{"formula": "hydroxylated m-HfO2(-111) with terminal and bridging OH coverages of 2.3 and 2.3 nm⁻²", "case": "surface Hf atom (bonded to 6 O, and to O of the adsorbate; 1.5 Å below the adsorbate-free surface's top heavy atom) beside the adsorbed product of the step O-MoCl4* + H2O → O-MoCl3(OH)* + HCl (earlier: MoCl5 binds at O-H and loses Cl as HCl), at a coverage of 0.76/nm²", "xc": "HSE06 ΔSCF on r²SCAN+rVV10 geometries", "remark": "its lab check passed, but had no case like this; its calibration, in a metal, may not carry over; the product may have lower forms; less sure for a transition metal in a compound", "Hf 4f7/2 BE (vs. E_vac of the adsorbate-free surface, one-point calibration to experiment) [eV]": 21.64}